Calculated properties

When Y2MnHfO6 (P21/c) is calculated with r2SCAN+U shifted to the HSE06 gap, the onset of direct absorption at 1 per μm is 4.65 eV, the calculated onset above band gap is 0.02 eV, the onset of direct absorption at 10 per μm is 5.83 eV, the direct absorption at 589 nm is 0.00 per μm and the efficiency of an ideal solar cell 0.5 μm thick by direct absorption is 0.0 %. When triclinic LiVH4P4O14 (P-1) is calculated with r2SCAN+U+rVV10 shifted to the HSE06 gap, the onset of direct absorption at 1 per μm is 5.42 eV, the calculated onset above band gap is 1.82 eV, the onset of direct absorption at 10 per μm is 5.56 eV, the direct absorption at 589 nm is 0.00 per μm and the efficiency of an ideal solar cell 0.5 μm thick by direct absorption is 0.0 %. When monoclinic RbMnW2O8 (C2/m) is calculated with r2SCAN+U shifted to the HSE06 gap, the onset of direct absorption at 1 per μm is 4.29 eV, the calculated onset above band gap is 0.82 eV, the onset of direct absorption at 10 per μm is 4.65 eV, the direct absorption at 589 nm is 0.00 per μm and the efficiency of an ideal solar cell 0.5 μm thick by direct absorption is 0.4 %. We ran r2SCAN+U+rVV10 shifted to the HSE06 gap on monoclinic LiMnI3 (C2/m) and found that its onset of direct absorption at 1 per μm is 4.37 eV, its calculated onset above band gap is 0.18 eV, its onset of direct absorption at 10 per μm is 4.61 eV, its direct absorption at 589 nm is 0.00 per μm and its efficiency of an ideal solar cell 0.5 μm thick by direct absorption is 0.0 %. We ran r2SCAN+rVV10 shifted to the HSE06 gap on orthorhombic C4H16Cl6N2Ti (Pnnm) and found that its onset of direct absorption at 1 per μm is 3.80 eV, its calculated onset above band gap is 0.20 eV, its onset of direct absorption at 10 per μm is 3.87 eV, its direct absorption at 589 nm is 0.00 per μm and its efficiency of an ideal solar cell 0.5 μm thick by direct absorption is 0.4 %. We ran r2SCAN+rVV10 shifted to the HSE06 gap on SrHAt (P4/nmm) and found that its onset of direct absorption at 1 per μm is 3.95 eV, its calculated onset above band gap is 0.31 eV, its onset of direct absorption at 10 per μm is 4.47 eV, its direct absorption at 589 nm is 0.00 per μm and its efficiency of an ideal solar cell 0.5 μm thick by direct absorption is 0.1 %. We ran r2SCAN shifted to the HSE06 gap+SOC on monoclinic UO2Br2·3H2O (P21/c) and found that its onset of direct absorption at 1 per μm is 3.09 eV, its calculated onset above band gap is 0.02 eV, its onset of direct absorption at 10 per μm is 3.14 eV, its direct absorption at 589 nm is 0.00 per μm and its efficiency of an ideal solar cell 0.5 μm thick by direct absorption is 3.6 %. When monoclinic Cs2CeAcSe4 (P2/m) is calculated with r2SCAN+rVV10 shifted to the HSE06 gap, the onset of direct absorption at 1 per μm is 4.63 eV, the calculated onset above band gap is 1.59 eV, the onset of direct absorption at 10 per μm is 4.76 eV, the direct absorption at 589 nm is 0.00 per μm and the efficiency of an ideal solar cell 0.5 μm thick by direct absorption is 1.3 %. We ran r2SCAN+rVV10 shifted to the HSE06 gap on monoclinic C14H10Br2CoN2S2 (P2/c) and found that its onset of direct absorption at 1 per μm is 3.91 eV, its calculated onset above band gap is 0.01 eV, its onset of direct absorption at 10 per μm is 4.91 eV, its direct absorption at 589 nm is 0.00 per μm and its efficiency of an ideal solar cell 0.5 μm thick by direct absorption is 0.1 %. We ran r2SCAN+rVV10 shifted to the HSE06 gap on triclinic C26H32N8O6S2 (P-1) and found that its onset of direct absorption at 1 per μm is 3.63 eV, its calculated onset above band gap is 0.01 eV, its onset of direct absorption at 10 per μm is 4.31 eV, its direct absorption at 589 nm is 0.00 per μm and its efficiency of an ideal solar cell 0.5 μm thick by direct absorption is 0.6 %. We ran r2SCAN shifted to the HSE06 gap on rosiaite (PbSb2O6) and found that its onset of direct absorption at 1 per μm is 3.78 eV, its calculated onset above band gap is 0.44 eV, its onset of direct absorption at 10 per μm is 4.71 eV, its direct absorption at 589 nm is 0.00 per μm and its efficiency of an ideal solar cell 0.5 μm thick by direct absorption is 0.3 %. We ran r2SCAN+rVV10 shifted to the HSE06 gap on monoclinic C8H12N2O3 (P21) and found that its onset of direct absorption at 1 per μm is 7.04 eV, its calculated onset above band gap is 0.20 eV, its onset of direct absorption at 10 per μm is 7.50 eV, its direct absorption at 589 nm is 0.00 per μm and its efficiency of an ideal solar cell 0.5 μm thick by direct absorption is 0.0 %. We ran r2SCAN+rVV10 shifted to the HSE06 gap on tetragonal Tl3SbBr6 (P42/m) and found that its onset of direct absorption at 1 per μm is 2.87 eV, its calculated onset above band gap is 0.24 eV, its onset of direct absorption at 10 per μm is 3.03 eV, its direct absorption at 589 nm is 0.00 per μm and its efficiency of an ideal solar cell 0.5 μm thick by direct absorption is 5.5 %. When orthorhombic Sr5ZrTi4O15 (Cmmm) is calculated with r2SCAN shifted to the HSE06 gap, the onset of direct absorption at 1 per μm is 3.90 eV, the calculated onset above band gap is 0.41 eV, the onset of direct absorption at 10 per μm is 4.20 eV, the direct absorption at 589 nm is 0.00 per μm and the efficiency of an ideal solar cell 0.5 μm thick by direct absorption is 0.1 %. When Rb3TlV2O8 (P-3m1) is calculated with r2SCAN shifted to the HSE06 gap, the onset of direct absorption at 1 per μm is 4.22 eV, the calculated onset above band gap is 0.17 eV, the onset of direct absorption at 10 per μm is 5.20 eV, the direct absorption at 589 nm is 0.00 per μm and the efficiency of an ideal solar cell 0.5 μm thick by direct absorption is 0.0 %. When monoclinic C10H18O6 (P21/c) is calculated with r2SCAN+rVV10 shifted to the HSE06 gap, the onset of direct absorption at 1 per μm is 7.13 eV, the calculated onset above band gap is 0.40 eV, the onset of direct absorption at 10 per μm is 8.25 eV, the direct absorption at 589 nm is 0.00 per μm and the efficiency of an ideal solar cell 0.5 μm thick by direct absorption is 0.0 %. We ran r2SCAN+U shifted to the HSE06 gap on monoclinic KPb2MoF8 (P2/m) and found that its onset of direct absorption at 1 per μm is 3.95 eV, its calculated onset above band gap is 0.46 eV, its onset of direct absorption at 10 per μm is 5.42 eV, its direct absorption at 589 nm is 0.00 per μm and its efficiency of an ideal solar cell 0.5 μm thick by direct absorption is 0.2 %. When trigonal CsRhPbH6 (P3m1) is calculated with r2SCAN shifted to the HSE06 gap, the onset of direct absorption at 1 per μm is 3.03 eV, the calculated onset above band gap is 0.25 eV, the onset of direct absorption at 10 per μm is 3.17 eV, the direct absorption at 589 nm is 0.00 per μm and the efficiency of an ideal solar cell 0.5 μm thick by direct absorption is 3.8 %. When triclinic CaMn4Si5O15 (P-1) is calculated with r2SCAN+U shifted to the HSE06 gap, the onset of direct absorption at 1 per μm is 5.42 eV, the calculated onset above band gap is 1.07 eV, the onset of direct absorption at 10 per μm is 6.96 eV, the direct absorption at 589 nm is 0.00 per μm and the efficiency of an ideal solar cell 0.5 μm thick by direct absorption is 0.0 %. When monoclinic In2PaBr6 (P21/c) is calculated with r2SCAN+rVV10 shifted to the HSE06 gap, the onset of direct absorption at 1 per μm is 4.18 eV, the calculated onset above band gap is 1.00 eV, the onset of direct absorption at 10 per μm is 5.37 eV, the direct absorption at 589 nm is 0.00 per μm and the efficiency of an ideal solar cell 0.5 μm thick by direct absorption is 0.4 %. When rhombohedral CaGa2Br6 (R3) is calculated with r2SCAN+rVV10 shifted to the HSE06 gap, the onset of direct absorption at 1 per μm is 4.19 eV, the calculated onset above band gap is 0.10 eV, the onset of direct absorption at 10 per μm is 4.31 eV, the direct absorption at 589 nm is 0.00 per μm and the efficiency of an ideal solar cell 0.5 μm thick by direct absorption is 0.0 %. When monoclinic CsCeSnS4 (P21/m) is calculated with r2SCAN+rVV10 shifted to the HSE06 gap, the onset of direct absorption at 1 per μm is 3.38 eV, the calculated onset above band gap is 0.27 eV, the onset of direct absorption at 10 per μm is 5.33 eV, the direct absorption at 589 nm is 0.00 per μm and the efficiency of an ideal solar cell 0.5 μm thick by direct absorption is 0.7 %. When Cs2Ag2MnBr6 (R-3m) is calculated with r2SCAN+U+rVV10 shifted to the HSE06 gap, the onset of direct absorption at 1 per μm is 3.20 eV, the calculated onset above band gap is 0.40 eV, the onset of direct absorption at 10 per μm is 3.88 eV, the direct absorption at 589 nm is 0.00 per μm and the efficiency of an ideal solar cell 0.5 μm thick by direct absorption is 2.7 %. We ran r2SCAN+rVV10 shifted to the HSE06 gap on trigonal Rb2NaIrCl6 (P-3m1) and found that its onset of direct absorption at 1 per μm is 3.86 eV, its calculated onset above band gap is 0.34 eV, its onset of direct absorption at 10 per μm is 5.57 eV, its direct absorption at 589 nm is 0.00 per μm and its efficiency of an ideal solar cell 0.5 μm thick by direct absorption is 0.3 %.